| Compound | Case | Method | Remark | Harmonic vibrational frequency (intensity-weighted average) [cm-1] |
|---|---|---|---|---|
| (101) surface of α-cristobalite SiO2 with 4.9 Q³ silanols/nm² | band of the rock of CH3 bonded to Si (mixed with the antisymmetric Si-C stretch of CH3 bonded to Si; the 2nd highest in wavenumber of 3 such; 2 modes per cell) at the reacting site before the step O-SiMe3* + GaMe3 → O-GaMe2* + SiMe4 (earlier: SiMe3(NMe2) binds at O-H and loses NMe2 as HNMe2), in-plane cell area of 1.6 nm² | rev-vdW-DF2 | such values missed their lab check in r2SCAN+rVV10 | 748 |